Crystal & Symmetry & Functional & Remark & Energy relative to the composition-weighted average of CaTiSiO$_{5}$ and CaTiSnO$_{5}$ in their C2/c forms [meV per atom] \\
\hline
monoclinic ordered CaTiSn$_{0.5}$Si$_{0.5}$O$_{5}$ & C2 & DFT-PBEsol & doubtful: the cell and its end members may not have kept one structure & 11.93 \\